DFT results

formula & symmetry & case & theory & ionization energy [eV] \\
\hline
CdZnTe2 & P3m1 & (11-20) surface, 6.8 Å film & PBE & 5.5 \\